Computed values

crystal; space group; case; theory; remark; result
Na₆Ca₃Ge₃Se₂Br₁₆; #1; pair arrangement: intermediate; HSE06; -; "calculated widest gap in the density of states around E_F 2.476 eV; calculated E_LUMO − E_HOMO 2.476 eV; E(pair) − E(isolated defects) -1.429 eV"
4H(a)-TaSe₂; -; -; r²SCAN+D3(BJ); -; near-Fermi-level density of states (DOS, window half-width ≈ 0.4 eV) 0.625 states/eV per atom
Ru₂Ni₃Al₅; #65; -; HISS; -; calculated band gap 0.0 eV
ordered Li₃As₀.₅Sb₀.₅; #187; -; mBEEF; doubtful: it includes the strain energy of another functional's geometry; ΔE_f -0.8 eV/atom